V₂CuGa [P2₁/m] was studied in HSE06, where its electronic density of states near the Fermi level (within about 0.4 eV) equals 0.374 states/eV per atom.
A neutral vacancy on the sulfur sublattice (site 1 of 2) in Sc₄S₃ [Cmmm] (28-atom supercell) was studied in HISS, where its electronic density of states near the Fermi level (within about 0.4 eV) equals 0.458 states/eV per atom.
Within r2SCAN+rVV10, HfTiAsP [P6₃mc] is found to have an electronic density of states near the Fermi level (within about 0.4 eV) of 0.341 states/eV per atom.
Within PBEsol, a neutral fluorine interstitial defect in Ga₃AlN₃As [Cm] (32-atom supercell) is found to have an electronic density of states near the Fermi level (within about 0.4 eV) of 0.057 states/eV per atom.